First-principles data

Q: What does HSE06 ΔSCF on r2SCAN+rVV10 geometries give for a C atom (bonded to H, 2 C and Co; one of 4 alike) of intact adsorbed CoCp(CO)2 on bare Si(100), with buckled dimers (p(2×2)) (coverage 0.85 per nm²) (remark: not checked against measurements; partly dissociated, with a bond stretched by over 18%; less sure, as electrons probably drifted into a level that the hole pulls down)?
A: The core-level C 1s binding-energy shift (relative to C bonded to H, 2 C and Co in gaseous CoCp(CO)2) is -1.34 eV.

Q: What does r2SCAN-D4//ωB97X-D3(BJ) give for the gas-phase protolysis SiH(CH3)3 + CH3CH2OH → SiH(CH3)2(OCH2CH3) + CH4 (remark: the same calculation in ωB97M-V missed its lab check on activation energies)?
A: The Δ‡H at 298 K (singlet PES, referenced to separated reactants) is 159.5 kJ mol⁻¹.

Q: What does RPBE//rev-vdW-DF2 give for the reaction SiH2Cl2* → SiHCl2* + H* on Si-terminated NbSi2(10-12) precovered with 7.8 CH3 per nm² (1.53 nm² cell) (remark: the surface itself rearranges; it may split as it lands; the layer rearranges into a higher form than its reference, and a lower one may exist; may include a further rebuilding of the surface; the barrier may be far too high, as the top wasn't joined to the reactant; no saddle, as the path falls straight to the products; the reactant is unbound in this method, so this means little)?
A: The ΔE_max of the proposed path vs. adsorbed reactant is 1.83 eV.

Task: estimate the HSE06 hybrid DFT result for iridium at the indium position in bixbyite In2O3 (Ia-3) (charge +3, spin 3/2, on the In site with 6 O at a mean 2.18 Å, about S6 symmetry, nucleus: Ir with 6 O at 1.93 Å, part of the defect and with the most spin).
Answer: Voronoi spin population of the atom 1.641 electrons, N_s↑ − N_s↓ in the atom's PAW sphere 0.104 electrons, integrated p spin density inside the atomic PAW sphere 0.010 electrons, integrated d spin density inside the atomic PAW sphere 1.661 electrons and N_f↑ − N_f↓ in the atom's PAW sphere -0.001 electrons

Task: estimate the HSE06 hybrid DFT result for a zinc–lithium defect pair (Zn_Ga–Li_i) in beta-Ga2O3 (charge +2, spin 1, on the Ga site with 4 O at a mean 1.84 Å, about Cs symmetry, nucleus: Ga with 4 O at 1.82 to 1.89 Å, 1.89 Å from the atom with the most spin, mean of 2 alike) (remark: the isotropic part lacks core polarization).
Answer: Fermi contact term for ⁶⁹Ga -38.1 MHz and Ga-69 dipolar hyperfine constant A_dip (A∥ = A_iso + 2A_dip) 0.54 MHz

Task: estimate the DD-PBE0 on HSE06 geometries result for an yttrium–vacancy defect pair (Y_Al–Vac_N) in wurtzite AlN (P63mc) (charge -2, spin 1/2, about Cs symmetry, nucleus: N with 4 Al at 1.86 to 1.94 Å, 4.19 Å from the atom with the most spin, mean of 2 alike).
Answer: isotropic part of the nitrogen-14 hyperfine tensor 4.97 MHz, dipolar hyperfine coupling T of ¹⁴N (A∥ = A_iso + 2T) 0.70 MHz, quadrupolar coupling constant C_Q for nitrogen-14 -0.30 MHz and Voronoi spin population of the atom 0.014 electrons

Task: estimate the r2SCAN ΔSCF on HSE06 geometries result for a Si atom (bonded to 1 H at 1.49 Å and 3 Si at 2.31 to 2.33 Å; bonded to the added H; 2.1 Å into the Si from the interface) at a Si vacancy with added H (charge 0; spin moment 1 μB; 3.0 Å into the Si from the interface) in a stack of (001)Si/SiO2 structure (model no. 3) (remark: atoms' shifts narrowly missed their lab check; one small model of the interface; the mean of any spin-split line; atoms move off their sites; the frozen core made Si's shifts 12% too large in test molecules).
Answer: defect-induced shift in the Si 2p binding energy of the same atom -0.02 eV

Task: estimate the r2SCAN+rVV10 result for rock-salt AlN co-doped with 16.7 at.% Be and 16.7 at.% Ge (cation basis) (zero stress, one Al32Be8Ge8N48 special quasirandom structure (SQS)) (remark: not checked against measurements).
Answer: lattice parameter a 4.037 Å

Task: estimate the HSE06-D3(BJ)//r2SCAN+rVV10 result for the etch step (*Ge)(*Si)Ge(OH)2 + H2O(g) → (*Ge)Ge(OH)3 + *SiH (H2O breaking the Ge-Si back bond; once the site has reacted with 1 H2O) on (2×1)-reconstructed Si0.5Ge0.5(100) surface with each dimer atom terminated by one hydrogen atom (at the Ge initially bonded to O at 1.79 and 1.80 Å, Si at 2.40 Å and Ge at 2.44 Å, breaking its 2.40 Å bond, 1.22 nm² cell) (remark: r2SCAN+rVV10 missed its lab check on barriers; one random arrangement of the alloy).
Answer: activation energy E_a with respect to the adsorbed reactant state 1.72 eV, ΔE_TS vs. isolated reactants 1.26 eV and E_a (reverse) 1.12 eV

Task: estimate the r2SCAN meta-GGA result for an O atom (bonded to 2 In and 2 Ga; 4.00 Å from the defect) at interstitial H (charge -1; as a hydroxyl; nearest metals Zn at 2.6 Å, Zn at 2.7 Å, Ga at 2.7 Å, In at 2.8 Å and Ga at 2.9 Å) in a-InGaZnO (In:Ga:Zn = 1:3:2) (remark: such values missed their lab check; a learned potential made the glass; metals trap two of the electrons, and in HSE06 such forms are almost never as stable as charge +1).
Answer: ¹⁷O QCC (C_Q) -2.87 MHz and EFG asymmetry parameter η 0.66

Task: estimate the rev-vdW-DF2 result for Nb in place of one Al atom in the top plane of the Al-terminated NiAl(100) surface.
Answer: Nb height above the topmost atoms of the clean surface 0.31 Å, off-site relaxation distance of niobium 0.31 Å, distance between Nb and the closest Ni atom 2.64 Å, distance between Nb and the closest Al atom 2.83 Å, net charge on niobium (Bader partitioning) 0.52 e and greatest distance moved by a host atom 0.09 Å

Q: What does r2SCAN+rVV10 give for the band of the O-H stretch of hydrogen-bonded OH bonded to two Hf (the higher in wavenumber of 2 such; one mode per cell) at the reacting site after the step O-H* + Si2Cl6 → O-Si(SiCl3)Cl2* + HCl (SiCl3 = trichlorosilyl) on HfO2(-111) (monoclinic, hydroxylated, terminal OH 2.3/nm², bridging OH 2.3/nm²) (1.3 nm² supercell) (remark: not checked against measurements; the product may have lower forms)?
A: The integrated IR absorption intensity per cell, polarised along the surface normal is 51 km/mol.